amorphous In-Zn oxide (In:Zn = 1:2), Zn atom (bonded to 4 O; to 5 O without the defect; 2.35 Å from the defect) at an O vacancy (charge +2; the missing O was bonded to 4 Zn; nearest metals Zn at 2.0 Å, Zn at 2.4 Å, Zn at 2.8 Å, Zn at 2.8 Å and Zn at 3.1 Å) by r2SCAN (remark: not checked against measurements; a learned potential made the glass; includes a lasting rearrangement of the glass; without the cell's charged background, about 0.2 eV higher per unit of positive charge; with the core hole its sign may differ) => initial-state Zn 1s core-level binding energy shift relative to the Zn average in the defect-free film 0.40 eV, Zn 1s BE shift (initial state only, same atom, defective minus pristine) 0.57 eV
amorphous ternary oxide containing gallium and zinc in a mole ratio of 1 to 2, Zn atom (with a share of the trapped electrons; neighbours O at 2.02, 2.06 and 2.10 Å; nearest metal Ga at 2.44 Å; 3.83 Å from the defect) at interstitial H (charge -1; as a hydroxyl; nearest metals Ga at 2.3 Å, Ga at 2.5 Å, Ga at 2.5 Å, Zn at 3.0 Å and Zn at 3.5 Å) by r2SCAN (remark: not checked against measurements; a learned potential made the glass; metals trap two of the electrons, and in HSE06 such forms are almost never as stable as charge +1; without the cell's charged background, about 0.2 eV higher per unit of positive charge; with the core hole its sign may differ) => initial-state Zn 1s core-level binding energy shift relative to the Zn average in the defect-free film 0.26 eV, Zn 1s BE shift (initial state only, same atom, defective minus pristine) 0.78 eV
amorphous ternary oxide containing gallium and zinc in a mole ratio of 1 to 1, Zn atom (bonded to 4 O; 2.56 Å from the defect) at interstitial H (charge -1; as a hydroxyl; nearest metals Zn at 2.2 Å, Zn at 2.3 Å, Ga at 2.4 Å, Ga at 2.5 Å and Zn at 2.6 Å) by r2SCAN (remark: not checked against measurements; a learned potential made the glass; metals trap two of the electrons; includes a lasting rearrangement of the glass; without the cell's charged background, about 0.2 eV higher per unit of positive charge; with the core hole its sign may differ) => initial-state Zn 1s core-level binding energy shift relative to the Zn average in the defect-free film 0.35 eV, Zn 1s BE shift (initial state only, same atom, defective minus pristine) 0.18 eV